{"formula": "Ta2RuPt", "sg": "C2/m", "case": "(001) surface plane, thickness t = 14.5 Å", "xc": "BEEF-vdW", "work function [eV]": 4.48}
{"formula": "zirconium(II) iodide (ZrI2)", "case": "neutral Zr vacancy defect (v_Zr) in a sheet, calculated in a cell of 36 atoms", "xc": "DFT-LDA", "remark": "doubtful", "work function [eV]": 4.06}
{"formula": "Ru3Rh2CoAl6", "sg": "Immm", "case": "(001) surface, 6.3 Å film", "xc": "N12", "work function [eV]": 4.52}
{"formula": "MgTi2C", "sg": "R-3m", "case": "(11-20) surface plane, thickness t = 9.2 Å", "xc": "HSE06 hybrid DFT", "work function [eV]": 3.31}
{"formula": "Au3In5Sb", "sg": "Imm2", "case": "(010) surface plane, thickness t = 13.9 Å", "xc": "GAM", "work function [eV]": 4.00}
{"formula": "Ta6W5Al", "sg": "Immm", "case": "(001) surface plane, thickness t = 13.6 Å", "xc": "DFT (PBEsol)", "work function [eV]": 5.02}
{"formula": "Ag2Zn3Ga2", "sg": "C2/m", "case": "(001) surface plane, thickness t = 13.0 Å", "xc": "r2SCAN meta-GGA", "work function [eV]": 4.52}
{"formula": "Ir2NiGe4", "case": "thin (001)-oriented layer, around 11 Å in thickness, indices relative to the ordered structure's axes, outermost Ir exchanged for Pt", "xc": "DFT-LDA", "work function [eV]": 5.04}